HSE gives Ag$_2$BeSiO$_4$ [Pc] a least vertical distance from the electrons' band to the next, near its edge, in HSE06 of 3.37 eV.

HSE gives ZnSnF$_6$ (zinc hexafluorostannate) [R$\bar{3}$] (remark: or more) a least vertical distance from the electrons' band to the next, near its edge, in HSE06 of 3 eV and a least vertical distance from the electrons' band to the next, near its edge, in HSE06, up to 5 eV of 5.00 eV.

HSE predicts that MgZnGeO$_4$ [P4$_1$22] (carriers: electrons) has a least vertical distance from the electrons' band to the next, near its edge, in HSE06 of 2.3 eV and a least vertical distance from the electrons' band to the next, near its edge, in HSE06, up to 5 eV of 2.30 eV.